Simulation summary

crystal & symmetry & case & theory & remark & result \\
\hline
La-Pt-Zn compound La2Pt3Zn2 & #11 & point defect Au(Zn), sublattice concentration 1/8 & r2SCAN+D3(BJ)-ATM & - & N(E) within ~0.4 eV of EF 0.473 states/eV per atom \\
Ba2AuO2Br & #166 & (11-20) surface plane, d_slab = 8.6 Å & r2SCAN+D4 & - & E_vac − E_VBM 3.58 eV \\
CdZn2S2Te & P3m1 & - & HISS & - & electron band mass 0.19 m₀ \\
Ca2ScBiO6 (calcium scandium bismuth oxide) & #14 & (010) surface plane, d_slab = 8.6 Å & hybrid DFT (HSE06) & - & average nearest-neighbor distance 2.070 Å; slab thickness between the outermost nuclei 7.677 Å; shortest interatomic distance 1.888 Å \\
Nb2W2O11 (niobium tungsten oxide) & #166 & 2D sheet, number of layers: 2 & r2SCAN+rVV10 & - & CBM depth below vacuum 6.51 eV \\
Zr2TaSiC4 & #156 & - & PET-MAD-S 1.6 (machine-learned potential) & - & shear modulus (VRH average) 74.27 GPa; Hill Young's modulus EH 194.7 GPa; C11 276.8 GPa; C12 102.1 GPa; C13 117.0 GPa; C33 321.5 GPa \\
InSbSeTe2 & - & point defect V(Se) (q = 0) in a sheet, 35-atom host supercell, chemical potentials taken from the elemental phases & DFT (r2SCAN) & doubtful & energy of formation 1.73 eV \\
orthorhombic antiperovskite Sr3SiO & - & point defect Ge(Si), sublattice concentration 1/8 & DFT (PBEsol) & - & substitution energy -0.49 eV \\
ZrTiO4 & P-421m & (100) surface, 7.1 Å film & DFT (PBEsol) & - & CBM depth below vacuum 4.82 eV \\
NbMoSi (niobium molybdenum silicide) & #62 & (001) surface plane, d_slab = 12.0 Å & HSE12s & doubtful: it includes the strain energy of another functional's geometry & surface energy 2.72 J m-2 \\
Fe3CoP4 (iron cobalt phosphide) & #6 & point defect V(P) (q = 0) (site 4 of 4), 32-atom host supercell, chemical potentials taken from the elemental phases & DFT (r2SCAN) & doubtful: it includes the strain energy of another functional's geometry & energy of formation 2.71 eV \\
PtSSe & - & point defect I(Se) in a sheet, sublattice concentration 1/12 & r2SCAN+SOC & doubtful & electron work function 5.21 eV \\
Hf2MnIr2NiAl2 & P-4m2 & - & DFT (LDA) & - & N(E) within ~0.4 eV of EF 0.562 states/eV per atom \\
Zr4SiC2 & #11 & point defect Si(C) (q = 0), 28-atom supercell & DFT (r2SCAN) & - & N(E) within ~0.4 eV of EF 0.443 states/eV per atom \\
PtPdSi (platinum palladium silicide) & #62 & point defect V(Si) (q = 0), 24-atom supercell & DFT (r2SCAN) & - & mean outward relaxation of the nearest neighbours around the defect -0.011 Å; maximum displacement of a host atom from its unrelaxed position 0.151 Å \\
TiGaF5 (titanium gallium fluoride) & #15 & point defect V(Ga) (q = 0), 28-atom supercell & MS-PBEl & - & net magnetic moment of the simulation cell (spin only) 1 Bohr magnetons; largest on-site spin moment 0.465 Bohr magnetons \\